{"compound": "In monomer on Ag(111)", "method": "DFT (PBEsol)", "remark": "the same calculation in r2SCAN+rVV10 missed its lab check on metal adatoms", "adsorption energy from the free atom (negative if bound) [eV]": -2.515}
{"compound": "2H-WSe2", "space_group": "P63/mmc", "system": "interstitial Mo", "method": "r²SCAN+rVV10", "remark": "the spin is unsure; a lower state may be missing", "unpaired electrons (charge +3)": 3, "unpaired electrons (charge +2)": 4, "unpaired electrons (charge 0)": 4, "unpaired electrons (charge -1)": 3}
{"compound": "bare Cu(110) surface", "system": "band of the rock of CH3 bonded to Si (mixed with the antisymmetric Si-C stretch of CH3 bonded to Si; the lower in wavenumber of 2 such; 4 modes per cell) at the reacting site after the step SiMe3(NMe2) → SiMe3* + NMe2*, 1.1 nm² cell", "method": "r²SCAN+rVV10", "remark": "such values missed their lab check in r2SCAN+rVV10; the product may have lower forms", "harmonic wavenumber (intensity-weighted mean) [cm-1]": 700, "harmonic wavenumber with D in place of H [cm-1]": 578}
{"compound": "Al-terminated NiAl(100) surface with one Al atom at 2.9 Å depth replaced by F", "system": "F relaxes off the site", "method": "rev-vdW-DF2", "height of F above the clean surface's top atoms [Å]": -2.75, "displacement of F from the lattice site [Å]": 0.96, "distance from F to the nearest Al [Å]": 1.90, "Bader charge of F [e]": -0.98, "largest displacement of a host atom [Å]": 1.01}
{"compound": "amorphous In-Zn-O with In:Zn = 1:1", "system": "O atom (bonded to 3 In; 3.87 Å from the defect) at an O vacancy holding two H (charge +2; as one H on metal and a hydroxyl; the missing O was bonded to 2 In and 2 Zn; nearest metals Zn at 1.9 Å, In at 2.1 Å, Zn at 2.6 Å, In at 3.0 Å and In at 3.6 Å)", "method": "DFT (r2SCAN)", "remark": "not checked against measurements; a learned potential made the glass; without the cell's charged background, about 0.2 eV higher per unit of positive charge; with the core hole its sign may differ", "initial-state O 1s binding-energy shift (relative to its element's mean in the defect-free film) [eV]": 0.18, "initial-state O 1s binding-energy shift (relative to the same atom without the defect) [eV]": -0.02}
{"compound": "hydroxylated anatase TiO₂ (001) facet with 4.7 singly coordinated OH groups per nm²", "system": "C atom (in C7H20NSi, which has no bond to the surface; bonded to 3 H and C; 4.3 Å above the adsorbate-free surface's top heavy atom) of reacted SiMe3(NEt2) (turned into C7H20NSi (with H from the slab, with no bond to the surface)), coverage 0.78 per nm²", "method": "PBEsol ΔSCF on r²SCAN+rVV10 geometries", "remark": "not checked against measurements; the real surface's full reconstruction is left out; other products may be lower", "core-level C 1s binding-energy shift (relative to C bonded to 3 H and C in gaseous SiMe3(NEt2)) [eV]": 1.38}
{"compound": "amorphous In-Ga-O with In:Ga = 1:5", "system": "Ga atom (bonded to 4 O; 3.55 Å from the defect) at an O vacancy holding one H (charge -1; as H on metal; the missing O was bonded to 1 In and 2 Ga; nearest metals Ga at 1.7 Å, In at 1.9 Å, Ga at 2.1 Å, Ga at 3.1 Å and Ga at 3.6 Å)", "method": "LAK on r²SCAN geometries", "remark": "such values missed their lab check; a learned potential made the glass; metals trap two of the electrons, and in HSE06 such forms are almost never as stable as charge +1; the sign means little, as η is near 1", "quadrupole coupling C_Q of ⁷¹Ga [MHz]": -16.4}
{"compound": "bare TiN(100)", "system": "C atom (in C4H10AlO; bonded to 3 H and C; one of 2 alike) of the adsorbed product of the step AlMe2(OiPr) → AlMe(OiPr)* + Me*, coverage 0.86 per nm²", "method": "r²SCAN ΔSCF on r²SCAN+rVV10 geometries", "remark": "not checked against measurements; the program warned about the relaxation's electronic state; the product may have lower forms", "initial-state part of the C 1s shift (relative to C bonded to 3 H and C in gaseous AlMe2(OiPr), after adding the adsorbate-free surface's work function) [eV]": 0.26}
{"compound": "InGaZnO4", "space_group": "P2/m", "system": "Hf on In's site next to W on In's site, with its cations ordered, on the In site with 6 O neighbours at a mean 2.19 Å and the In site with 6 O neighbours at a mean 2.19 Å, net spin 1 μB at charge +3 and 2 μB at charge +2, in a metastable form at charge +2", "method": "DFT (r2SCAN)", "remark": "the pair isn't bound at some charges; from an extrapolated curve; such barriers missed their lab check, and real ones can be far lower", "classical capture barrier from the configuration-coordinate curves (electron capture at charge +3) [eV]": 0.16, "Marcus capture barrier (electron capture at charge +3) [eV]": 0.14, "Marcus capture barrier (hole capture at charge +2) [eV]": 0.21}
{"compound": "4H-silicon carbide", "system": "N-S pair (N_C–S_C), in its lowest form at each charge", "method": "DFT (r2SCAN)", "remark": "not checked against measurements", "lowest principal value of the elastic dipole (positive if it expands the crystal) (charge 0) [eV]": 9.1, "middle principal value of the elastic dipole (positive if it expands the crystal) (charge 0) [eV]": 12.4, "highest principal value of the elastic dipole (positive if it expands the crystal) (charge 0) [eV]": 20.4}
{"compound": "amorphous In-Zn-O with In:Zn = 2:1", "system": "O atom (neighbours Zn at 2.04 Å (which has 4 O), In at 2.11 Å (5 O), In at 2.20 Å (6 O), In at 2.57 Å (6 O)), defect-free, quenched sample 2, 1 eV broadening, energy scale calibrated to ZnO's measured peak", "method": "r²SCAN with a full core hole", "remark": "not checked against measurements; a learned potential made the glass", "peak cross-section of the O K-edge absorption (1st of 2 peaks) [Mb]": 1.00, "peak cross-section of the O K-edge absorption (2nd of 2 peaks) [Mb]": 0.91}
{"compound": "adsorbate-free β-Si₃N₄(0001)", "system": "C atom (bonded to H, 2 C and Ru; one of 6 alike) of intact adsorbed Ru(EtCp)2, coverage 0.67 per nm²", "method": "HSE06 ΔSCF on r²SCAN+rVV10 geometries", "remark": "its lab check passed, but had no case like this; the surface is metastable, as it has a lower form; partly dissociated, with a bond stretched by over 18%", "core-level C 1s binding energy (from the vacuum level of the adsorbate-free surface, calibrated to one measured line) [eV]": 290.32}
{"compound": "ordered Hf₀.₅Zr₀.₅O₂", "space_group": "Pc", "system": "Al-F pair (Al_Zr–F_O), polar orthorhombic phase, Hf and Zr in alternate (001) planes, charge -2, on the O site with 2 Zr at 2.04 to 2.16 Å and 1 Hf at 2.13 Å, atom: F with 1 Al at 1.92 Å, 1 Hf at 2.40 Å and 1 Zr at 2.47 Å, part of the defect", "method": "r²SCAN ΔSCF", "remark": "such values missed their lab check, which had only other elements", "core-level F 1s binding-energy shift (relative to F on O's site at charge +1) [eV]": -1.28, "initial-state part of the F 1s shift (relative to F on O's site at charge +1) [eV]": -1.18, "final-state (screening) part of the F 1s shift (relative to F on O's site at charge +1) [eV]": -0.10}
{"compound": "reaction Si2H6* → 2 SiH3* on Ni/Si-terminated NiSi(111) precovered with 1.9 (EtCp) per nm²", "system": "1.54 nm² cell", "method": "harmonic transition-state theory on rev-vdW-DF2", "remark": "this method missed its lab check on clean surfaces' barriers; the barrier may be far too high, as the top wasn't joined to the reactant; no saddle, as the path falls straight to the products", "log10 of the forward rate constant in s⁻¹ (200 °C)": 6.5, "log10 of the forward rate constant in s⁻¹ (300 °C)": 7.1, "log10 of the forward rate constant in s⁻¹ (400 °C)": 7.5, "log10 of the backward rate constant in s⁻¹ (300 °C, per site at unit coverages)": -3.7}
{"compound": "ditantalum nitride", "space_group": "P-31m", "system": "Na diffusion by exchange with a vacancy, on Ta's site, paired with a vacancy of Ta", "method": "optB86b-vdW on r²SCAN geometries", "remark": "not checked against measurements; activation energies built on it missed their lab check", "migration barrier (within the (001) plane) [eV]": 3.99, "upper bound on the migration barrier (in all three dimensions) [eV]": 4.43, "top of the highest hop in which the guest moves (above the lowest guest-vacancy pair) [eV]": 1.60}
{"compound": "α-cristobalite SiO2(101) with 4.9 single silanols per nm²", "system": "band of the twist of CH2 bonded to two C (the lower in wavenumber of 2 such; one mode per cell) at the reacting site after the step Ru(chd)(CO)3 → Ru(chd)(CO)2* + CO (chd = 1,3-cyclohexadiene), 1.6 nm² cell", "method": "r²SCAN+rVV10", "remark": "such values missed their lab check in r2SCAN+rVV10; the product may have lower forms", "harmonic wavenumber [cm-1]": 1206, "harmonic wavenumber with D in place of H [cm-1]": 922}